Computed values

DFT-r2SCAN gives a neutral cadmium-site vacancy (V<sub>Cd</sub>) in ZnCdMg<sub>4</sub>Se<sub>6</sub> (space group P2/m, No. 10) (48-site supercell) a calculated maximum gap around the Fermi energy of 1.260 eV and a calculated E<sub>LUMO</sub> − E<sub>HOMO</sub> of 0.000 eV.
AM05 predicts that the (0 1 0) ordered Mg<sub>0.2</sub>Cd<sub>0.2</sub>Hg<sub>0.6</sub>Te surface (space group Imm2, No. 44) (6.9 Å thin film) has an electron affinity of 3.68 eV.
DFT-PBEsol predicts that Rh<sub>7</sub>ScCa<sub>2</sub>P<sub>3</sub> (space group I-4m2, No. 119) has a mean density of states in a window of roughly ±0.4 eV centred on E<sub>F</sub> of 0.615 states/eV per atom.
DFT-HSE06 predicts that the (11-20) CdNa<sub>4</sub>As<sub>2</sub> surface (space group R-3m, No. 166) (12.8 Å thin film) has a surface formation energy of 0.36 J/m^2.